DFT results

At the r2SCAN level, Y12Co5Te (Immm) shows an Y 4d contribution to N(EF) in states per eV per Y atom of 0.48, a Co 3d contribution to N(EF) in states per eV per Co atom of 0.42, a Te 5s contribution to N(EF) in states per eV per Te atom of 0.043 and a Te 5p contribution to N(EF) in states per eV per Te atom of 0.10.
At the r2SCAN level, Nb3Ge2 (P4/mbm, no. 127) shows a Nb 4d contribution to N(EF) in states per eV per Nb atom of 0.90, a Ge 4s contribution to N(EF) in states per eV per Ge atom of 0.009 and a Ge 4p contribution to N(EF) in states per eV per Ge atom of 0.11.
At the r2SCAN level, Zr2ZnGa9 (P4/mmm) shows a Zr 4d contribution to N(EF) in states per eV per Zr atom of 0.83, a Zn 3d contribution to N(EF) in states per eV per Zn atom of 0.017, a Ga 4s contribution to N(EF) in states per eV per Ga atom of 0.14 and a Ga 4p contribution to N(EF) in states per eV per Ga atom of 0.26.
According to r2SCAN, CrNi14Si (P4/mmm, no. 123) has a Cr 3d contribution to N(EF) in states per eV per Cr atom of 0.96, a Ni 3d contribution to N(EF) in states per eV per Ni atom of 1.09 and a Si 3p contribution to N(EF) in states per eV per Si atom of 0.30.
At the r2SCAN level, Sc11Ag4Al9 (Cmmm, no. 65) shows a Sc 3d contribution to N(EF) in states per eV per Sc atom of 0.81, an Ag 4d contribution to N(EF) in states per eV per Ag atom of 0.072 and an Al 3p contribution to N(EF) in states per eV per Al atom of 0.23.
According to r2SCAN, Sc5Ge2As (I4/mcm, no. 140) has a Sc 3d contribution to N(EF) in states per eV per Sc atom of 1.00, a Ge 4s contribution to N(EF) in states per eV per Ge atom of 0.007, a Ge 4p contribution to N(EF) in states per eV per Ge atom of 0.17, an As 4s contribution to N(EF) in states per eV per As atom of 0.006 and an As 4p contribution to N(EF) in states per eV per As atom of 0.044.
According to r²SCAN+rVV10, La6SbP2Te3 (C2/m, no. 12) has a Te 5p contribution to N(EF) in states per eV per Te atom of 0.063.
At the r2SCAN level, W4Cr3 (I4/mmm, no. 139) shows a W 5d contribution to N(EF) in states per eV per W atom of 0.32 and a Cr 3d contribution to N(EF) in states per eV per Cr atom of 0.29.
According to r2SCAN, CaScMg6 (P-6m2, no. 187) has a Ca 3d contribution to N(EF) in states per eV per Ca atom of 1.06 and a Sc 3d contribution to N(EF) in states per eV per Sc atom of 2.09.
According to r2SCAN, PdCr2S4 (Fd-3m, no. 227) has a Pd 4d contribution to N(EF) in states per eV per Pd atom of 0.90, a Cr 3d contribution to N(EF) in states per eV per Cr atom of 0.32 and a S 3p contribution to N(EF) in states per eV per S atom of 0.32.
According to r²SCAN+rVV10, BaInBi2 (P4/nmm, no. 129) has a Ba 5d contribution to N(EF) in states per eV per Ba atom of 0.25, an In 5s contribution to N(EF) in states per eV per In atom of 0.19, an In 5p contribution to N(EF) in states per eV per In atom of 0.20, a Bi 6s contribution to N(EF) in states per eV per Bi atom of 0.032 and a Bi 6p contribution to N(EF) in states per eV per Bi atom of 0.34.
According to r2SCAN, Pt3Zn2Al (Cmmm) has a Pt 5d contribution to N(EF) in states per eV per Pt atom of 0.14, a Zn 3d contribution to N(EF) in states per eV per Zn atom of 0.007 and an Al 3p contribution to N(EF) in states per eV per Al atom of 0.22.
At the r²SCAN+rVV10 level, Y6BiP2Se3 (C2/m) shows an Y 4d contribution to N(EF) in states per eV per Y atom of 0.53, a Bi 6s contribution to N(EF) in states per eV per Bi atom of 0.005, a Bi 6p contribution to N(EF) in states per eV per Bi atom of 0.13, a P 3p contribution to N(EF) in states per eV per P atom of 0.044 and a Se 4p contribution to N(EF) in states per eV per Se atom of 0.066.
At the r2SCAN level, Ca5Au2Zn (I4/mcm, no. 140) shows a Ca 3d contribution to N(EF) in states per eV per Ca atom of 0.57, an Au 5d contribution to N(EF) in states per eV per Au atom of 0.035 and a Zn 3d contribution to N(EF) in states per eV per Zn atom of 0.005.
According to r2SCAN, Zr4C2SbTe (P-6m2) has a Zr 4d contribution to N(EF) in states per eV per Zr atom of 0.46, a C 2p contribution to N(EF) in states per eV per C atom of 0.085, a Sb 5s contribution to N(EF) in states per eV per Sb atom of 0.014, a Sb 5p contribution to N(EF) in states per eV per Sb atom of 0.85, a Te 5s contribution to N(EF) in states per eV per Te atom of 0.008 and a Te 5p contribution to N(EF) in states per eV per Te atom of 0.073.
According to r2SCAN, Cu4Zn5Si (C2/m, no. 12) has a Cu 3d contribution to N(EF) in states per eV per Cu atom of 0.083, a Zn 3d contribution to N(EF) in states per eV per Zn atom of 0.007 and a Si 3p contribution to N(EF) in states per eV per Si atom of 0.45.
According to r2SCAN, La4ScZn5 (P4/mmm, no. 123) has a La 5d contribution to N(EF) in states per eV per La atom of 1.47, a La 4f contribution to N(EF) in states per eV per La atom of 0.15, a Sc 3d contribution to N(EF) in states per eV per Sc atom of 1.30 and a Zn 3d contribution to N(EF) in states per eV per Zn atom of 0.017.
At the r2SCAN level, Gd3Ag3GeSi2 (P-62m, no. 189) shows a Gd 5d contribution to N(EF) in states per eV per Gd atom of 0.15, a Gd 4f contribution to N(EF) in states per eV per Gd atom of 0.008, an Ag 4d contribution to N(EF) in states per eV per Ag atom of 0.019, a Ge 4s contribution to N(EF) in states per eV per Ge atom of 0.002, a Ge 4p contribution to N(EF) in states per eV per Ge atom of 0.19 and a Si 3p contribution to N(EF) in states per eV per Si atom of 0.054.
According to r2SCAN, Co3B (Cmcm) has a Co 3d contribution to N(EF) in states per eV per Co atom of 0.94 and a B 2p contribution to N(EF) in states per eV per B atom of 0.16.
At the r2SCAN level, Rh2Ta9S6 (P-62m, no. 189) shows a Rh 4d contribution to N(EF) in states per eV per Rh atom of 0.48, a Ta 5d contribution to N(EF) in states per eV per Ta atom of 0.52 and a S 3p contribution to N(EF) in states per eV per S atom of 0.053.
According to r2SCAN, Rh4AlSi3 (R3, no. 146) has a Rh 4d contribution to N(EF) in states per eV per Rh atom of 0.76, an Al 3p contribution to N(EF) in states per eV per Al atom of 0.27 and a Si 3p contribution to N(EF) in states per eV per Si atom of 0.32.
According to r2SCAN, Ca2Au3Zn4Al (P-4m2, no. 115) has a Ca 3d contribution to N(EF) in states per eV per Ca atom of 0.57, an Au 5d contribution to N(EF) in states per eV per Au atom of 0.072, a Zn 3d contribution to N(EF) in states per eV per Zn atom of 0.008 and an Al 3p contribution to N(EF) in states per eV per Al atom of 0.66.
According to r2SCAN, MgPt6Cu (Fm-3m, no. 225) has a Pt 5d contribution to N(EF) in states per eV per Pt atom of 0.84 and a Cu 3d contribution to N(EF) in states per eV per Cu atom of 0.23.
At the r2SCAN level, ScNiGa (C2/m, no. 12) shows a Sc 3d contribution to N(EF) in states per eV per Sc atom of 0.70, a Ni 3d contribution to N(EF) in states per eV per Ni atom of 0.47, a Ga 4s contribution to N(EF) in states per eV per Ga atom of 0.045 and a Ga 4p contribution to N(EF) in states per eV per Ga atom of 0.45.